Formula, Symmetry, Method, Remark, Result
TaFe2Al5, I4/mmm, r2SCAN, -, average spin moment per Fe atom including induced moments 1.82 Bohr magnetons
Y2CoNi, Amm2, r2SCAN, -, average spin moment per Co atom including induced moments 0.90 Bohr magnetons
ZnNiSiO4, Cmcm, r2SCAN+U, -, average spin moment per Ni atom including induced moments 2 Bohr magnetons
YScMg2, P4/mmm, r2SCAN, -, average spin moment per Sc atom including induced moments 0.41 Bohr magnetons
Sr3Mn2O6, I4/mmm, r2SCAN, -, average spin moment per Mn atom including induced moments 3.77 Bohr magnetons
Na3Gd(BO3)2, P21/c, r2SCAN, -, average spin moment per Gd atom including induced moments 7 Bohr magnetons
EuFe2Si2, I4/mmm, r2SCAN+U, -, average spin moment per Eu atom including induced moments 7.12 Bohr magnetons; average spin moment per Fe atom including induced moments 2.31 Bohr magnetons
Rb2CrBr2Cl2, Cmce, r2SCAN+U+rVV10, -, average spin moment per Cr atom including induced moments 4 Bohr magnetons
NaAg2TcBr8, P2/m, r2SCAN, -, average spin moment per Tc atom including induced moments 2.78 Bohr magnetons
BaMnBr4, I41/amd, r2SCAN+U+rVV10, -, average spin moment per Mn atom including induced moments 5 Bohr magnetons
MnSO4, Pnma, r2SCAN+U, -, average spin moment per Mn atom including induced moments 5 Bohr magnetons
MnAl2SeS3, P1, r2SCAN, -, average spin moment per Mn atom including induced moments 5 Bohr magnetons
GeVO4, Cmmm, r2SCAN+U, -, average spin moment per V atom including induced moments 1 Bohr magnetons
CaEuH2Cl2, P4mm, r2SCAN+U, -, average spin moment per Eu atom including induced moments 6.99 Bohr magnetons
MnTiO3, Cmcm, r2SCAN+U, -, average spin moment per Mn atom including induced moments 5 Bohr magnetons
La2CoNiC, P4/mmm, r2SCAN, "With all its spins parallel, the crystal lies 55 meV per spin above this order in r2SCAN, which is far less than in the model. So its spins don't follow the model, and none of these values can be relied on", average spin moment per Co atom including induced moments 0.62 Bohr magnetons
CdI2-type VCl2, P-3m1, r2SCAN+U+rVV10, -, average spin moment per V atom including induced moments 3 Bohr magnetons
Sr2CeCrO6, P21/c, r2SCAN+U, -, average spin moment per Cr atom including induced moments 2 Bohr magnetons
BaMn(SO4)2, C2/m, r2SCAN+U, -, average spin moment per Mn atom including induced moments 5 Bohr magnetons
FrCrP2S7, C2, r2SCAN+rVV10, -, average spin moment per Cr atom including induced moments 3 Bohr magnetons
SmCoGa2, Cmmm, r2SCAN, -, average spin moment per Co atom including induced moments 1.07 Bohr magnetons
Co2Si(P2O7)2, C2/c, r2SCAN+U, -, average spin moment per Co atom including induced moments 3 Bohr magnetons
TlCrI4, C2/c, r2SCAN+U+rVV10, -, average spin moment per Cr atom including induced moments 3 Bohr magnetons
L21 Fe2NbGa, -, r2SCAN, -, average spin moment per Fe atom including induced moments 1.68 Bohr magnetons
AgFeOSe, P4/nmm, r2SCAN, -, average spin moment per Fe atom including induced moments 4.7 Bohr magnetons
Zr6VSb2, P-62m, r2SCAN, "With all its spins parallel, the crystal lies 15 meV per spin above this order in r2SCAN, which is far less than in the model. So its spins don't follow the model, and none of these values can be relied on", average spin moment per V atom including induced moments 1.46 Bohr magnetons
Mn2NbO3(PO4), Cm, r2SCAN+U, -, average spin moment per Mn atom including induced moments 5 Bohr magnetons
Sr3HfV2O9, C2, r2SCAN+U, -, average spin moment per V atom including induced moments 1 Bohr magnetons
BaNdCo2O5, P4/mmm, r2SCAN, -, average spin moment per Co atom including induced moments 2.63 Bohr magnetons
VP4, C2/m, r2SCAN, "With all its spins parallel, the crystal lies 14 meV per spin above this order in r2SCAN, which is far less than in the model. So its spins don't follow the model, and none of these values can be relied on", average spin moment per V atom including induced moments 0.98 Bohr magnetons
ScV6Sn4, R-3m, r2SCAN, "With all its spins parallel, the crystal lies 40 meV per spin above this order in r2SCAN, which is far more than in the model. So its spins don't follow the model, and none of these values can be relied on", average spin moment per V atom including induced moments 0.89 Bohr magnetons
rock salt MnSe, -, r2SCAN, -, average spin moment per Mn atom including induced moments 4.8 Bohr magnetons